Calculated properties

[PBEsol + SOC] La2IrPt3Al4 (space group P-4m2): (1/ρ)(dρ/dT) at 300 K = 0.35 % per K, electrical resistivity at 77 K = 10 μΩ-cm, 300 K resistivity of a 8 nm line along the most conductive of the three axes = 55 μΩ-cm, current-weighted electron mean free path at 300 K = 3.4 nm, Drude relaxation time at 300 K = 7.6 fs, electronic thermal conductivity from the Wiedemann–Franz law at 300 K = 14 W/(m·K)